Al6As5Sb (R3), neutral native antimony interstitial, 48-atom cell by PBEsol (remark: doubtful: the moment doesn't fit the electron count, so bands are partly filled on this k-mesh) -> total spin magnetic moment of the cell 0.746 μ_B, highest spin magnetic moment among all atomic sites 0.118 μ_B
MoVF6 (R-3) by PBEsol -> magnetization M 0.62 Bohr magnetons per atom
Hf3ZrIn3 (P63/m), (0001) surface, 12.5 Å film by PBEsol -> work function 4.22 eV
1T-hafnium ditelluride (P-3m1), potassium on the hafnium site, 1 in 9 by PET-OMat-S (machine-learned potential) (remark: doubtful: it includes the strain energy of another functional's geometry) -> substitutional energy 2.73 eV
(101)-oriented CuScOS surface (P4/nmm), 16.5 Å film by LDA -> CBM depth below vacuum 3.40 eV
Al4Co (I4/mmm), gallium on the aluminum site (12-fold site), 1 in 36 by mBEEF (remark: doubtful: it includes the strain energy of another functional's geometry) -> substitutional energy -0.04 eV
Al2MgSe4 (I-4), neutral native selenium interstitial, 56-atom cell, from the pure elements by SevenNet-l3i5 (machine-learned potential) -> E_form 1.51 eV
ordered NiGa0.8Al0.2 (P4/mmm) by LDA (remark: doubtful: it includes the strain energy of another functional's geometry) -> formation energy -0.47 eV/atom
wurtzite ZnO (P63mc), Pt substituting for Zn, 1 in 18 by DD-RSH-CAM -> computed widest gap in the density of states around E_F 2.808 eV, computed HOMO-LUMO energy gap ΔE_HL 2.808 eV, total spin magnetic moment of the cell 2 μ_B, highest spin magnetic moment among all atomic sites 1.401 μ_B; vs observed: undoped ZnO (P63mc): band gap 3.3 eV (298 K)
WZr2Hf2C5 (R3m), titanium on the hafnium site (site 2 of 2), 25% Ti by r2SCAN+SOC -> density of states N(E) averaged over approximately E_F ± 0.4 eV 0.213 states/eV per atom
RuTi2 (Cmcm) by r2SCAN -> density of states N(E) averaged over approximately E_F ± 0.4 eV 0.723 states/eV per atom
Cd4Mg2Se5Te (Cm) by HSE06 -> mean Se–neighbor distance (4 nearest neighbors) 2.648 Å